r²SCAN+rVV10 run on a free-standing (001) film of 6 cation layers cut from antipolar orthorhombic (Pbca) Hf0.5Zr0.5O2, indexed on a 10.0 × 5.2 × 5.1 Å cell, Hf and Zr in alternate planes, at +3% biaxial strain, bare (remark: the same calculation in HSE06 missed its lab check; the k-mesh can miss a band edge) finished: ionization energy (IE) from the bulk VBM to the mean vacuum level of the two faces = 8.19 eV
HSE06 on r²SCAN+rVV10 geometries run on slab model of the orthorhombic Pbcn ZrO2 (001) surface (free-standing, 6 cation layers), indexed on a 5.0 × 5.6 × 5.2 Å cell, with 1 H2O taken up on each face per 28 Å² cell (remark: this method missed its lab check; the Pbcn crystal isn't quite a minimum; it may have no barrier to the lower form; sensitive to the arrangement of H; only metastable; the k-mesh can miss a band edge) finished: ionization energy (IE) from the bulk VBM to the mean vacuum level of the two faces = 7.42 eV